Computed values

Compound & Symmetry & System & Theory & Remark & Maximum zone-center phonon frequency (no LO-TO splitting) [cm-1] \\
\hline
TaPd & P4/mmm & - & DFT-PBEsol & without LO-TO splitting & 182 \\
CeZnCd & P63/mmc & - & SevenNet-l3i5 (machine-learned potential) & without LO-TO splitting & 139 \\
BaNi2Ga & P63/mmc & - & DFT-PBEsol & without LO-TO splitting & 256 \\
RbLiCdSe2 & I-4m2 & - & SevenNet-0 (machine-learned potential) & without LO-TO splitting & 274 \\
HfTiGe & P4/nmm & - & PET-MAD-S 1.6 (machine-learned potential) & without LO-TO splitting & 335 \\
CoAu2In2 & P3m1 & - & DFT-PBEsol & without LO-TO splitting & 195 \\
Ga8Bi4As3Sb & P3m1 & - & PET-OMAD-S (machine-learned potential) & without LO-TO splitting & 237 \\
Ca3Mg2Cu2P4 & P-3m1 & - & DFT-PBEsol & without LO-TO splitting & 363 \\
SnSeHBr & R3m & - & vdW-DF2 & without LO-TO splitting & 660 \\
FeCo3Al2 & P4/mmm & - & DFT-PBEsol & without LO-TO splitting & 394 \\
Co2AuCuSn4 & P-3m1 & - & DFT-HSE06 & without LO-TO splitting & 245 \\
C20H18 & C2 & at 3 GPa & rVV10 & without LO-TO splitting & 3136 \\
PtZn2Cu4 & R3m & - & PET-OMat-S (machine-learned potential) & without LO-TO splitting & 243 \\
CsInCuSe2 & Cmme & - & MACE-MPA-0 (machine-learned potential) & doubtful: it relaxed to a cell whose proportions differ from the given one's by over 8%; without LO-TO splitting & 160 \\
alpha′-Ag3In & Pm-3m & - & vdW-DF3-opt2 & without LO-TO splitting & 151 \\
ScAuAg & P4/mmm & - & DFT-PBEsol & without LO-TO splitting & 231 \\
Cu2HgGeS3Se & Cm & - & DFT-PBEsol & without LO-TO splitting & 362 \\
Ni5Au2Sb & I4/mmm & - & DFT-PBEsol & without LO-TO splitting & 252 \\
K2AgAuS2 & C2/m & - & DFT-PBEsol & without LO-TO splitting & 336 \\
TaMoC2 & P-6m2 & - & DFT-HSE06 & without LO-TO splitting & 745 \\
C5H13Cl3N2Mg & P2_1 & - & SevenNet-0+D3(BJ) (machine-learned potential) & without LO-TO splitting & 3215 \\
CaCoNiSn2 & I-4m2 & - & PET-OMat-S (machine-learned potential) & without LO-TO splitting & 231 \\
Au4Ag3 & Immm & - & DFT-PBEsol & without LO-TO splitting & 160 \\
U2NiCdSn2 & P-6m2 & - & PET-OMat-S (machine-learned potential) & without LO-TO splitting & 164 \\